According to rev-vdW-DF2, adsorbed MoP(PF<sub>3</sub>) on β-phase Mo<sub>2</sub>N(001) with a mixed Mo–N termination has a shortest bond from adsorbate Mo to surface N of 2.05 Å, a shortest bond from adsorbate Mo to surface Mo of 2.33 Å, a shortest bond from adsorbate F to surface Mo of 2.31 Å, a shortest bond from adsorbate P to surface Mo of 2.55 Å, a longest Mo-P bond length within the adsorbate of 2.45 Å and a longest F-P bond length within the adsorbate of 1.71 Å.